Q: What does r2SCAN on HSE06 geometries give for an arsenic substitutional on nitrogen paired with an iron substitutional on gallium in GaN (charge +2, spin 5/2, about Cs symmetry, nucleus: Ga with 4 N at 1.95 to 1.96 Å, 5.81 Å from the atom with the most spin) (remark: a state with opposed spins is lower; not HSE06's ground state; not a gapped ground state in this method)?
A: The CQ(⁶⁹Ga) is 3.59 MHz and the net unpaired spin inside the atomic Voronoi polyhedron is 0.000 electrons.